Q: What does r2SCAN+rVV10 give for single Mg adatom on a free-standing pristine 1T-PtSe$_{2}$ monolayer (at the global energy minimum)?
A: The Hirshfeld moment of Mg is 0.00 μB and the net spin moment is 0 μB.

Q: What does r2SCAN+rVV10 give for single Mg atom on S-deficient freestanding monolayer 1T-TiS$_{2}$, one S atom removed from the top surface (adsorption geometry, approach from the underside) (remark: the spin state depends on the k-mesh)?
A: The Hirshfeld moment of Mg is 0.00 μB and the net spin moment is 3.47 μB.